SiH4* + F* → SiH3* + HF* over Mo(321) at an F precoverage of 10.8 per nm², 1.11 nm² cell by r²SCAN+rVV10//rev-vdW-DF2 (remark: the same calculation in rev-vdW-DF2 missed its lab check on clean surfaces' barriers; the layer rearranges into a higher form than its reference, and a lower one may exist; an adsorbed state may be short-lived; it may split as it lands) -> reaction barrier referenced to the separately adsorbed reactants 1.62 eV
Ir(CH2CHCH2)(CO)3* + O* → Ir(CH2CHCH)(CO)3* + OH* over Ir(111) at an O precoverage of 7.4 per nm², 1.61 nm² cell by RPBE//rev-vdW-DF2 (remark: a ligand is bound by another atom than usual; an adsorbed state may be short-lived; the barrier may be far too high, as the path may not begin at the reactant's lowest pose) -> reaction barrier referenced to the separately adsorbed reactants 1.83 eV
the reaction Rh(MeCp)* + O* → Rh* + cyclo[C(CH3)(O)CHCHCHCH]* on Rh(100) by RPBE//rev-vdW-DF2 (remark: a ligand is bound by another atom than usual; an adsorbate's ring lies on the surface, and has nearly left its metal; the saddle is only one stage's, and another may be higher; DFT didn't follow the whole path) -> reaction barrier referenced to the separately adsorbed reactants 1.46 eV
HCOOH* + F* → HCOO* + HF* over Ru(0001) at an F precoverage of 11.8 per nm², 1.02 nm² cell by optB88-vdW//rev-vdW-DF2 (remark: the same calculation in rev-vdW-DF2 missed its lab check on clean surfaces' barriers; only an estimate, as no saddle converged) -> reaction barrier referenced to the separately adsorbed reactants 1.10 eV
formation of Al(CH3CH(CH2)CH3)3Cl* and RuCl(CO)3* from Al(CH3CH(CH2)CH3)3* and RuCl2(CO)3* on the Al/Ru termination of RuAl(110) by r²SCAN+rVV10//rev-vdW-DF2 (remark: the same calculation in rev-vdW-DF2 missed its lab check; close to its periodic image, so may depend on the cell's size; a much lower path may exist; only an estimate, as no saddle converged; the slab's lower magnetic state isn't used) -> reaction barrier referenced to the separately adsorbed reactants 3.60 eV
MoI4* + Si* → MoI3* + SiI* step on Mo/Si-terminated MoSi2(110) (tetragonal phase) by optB88-vdW//rev-vdW-DF2 (remark: the same calculation in rev-vdW-DF2 missed its lab check) -> reaction barrier referenced to the separately adsorbed reactants 1.17 eV
Al(C2H5)3F* + ZrF3* → Al(C2H5)2F* + Zr(C2H5)F3* on the Al-terminated (110) surface of D0₂₃ ZrAl3 by rev-vdW-DF2 (remark: this method missed its lab check; the path's real top is probably higher; only an estimate, as no saddle converged) -> reaction barrier referenced to the separately adsorbed reactants 0.14 eV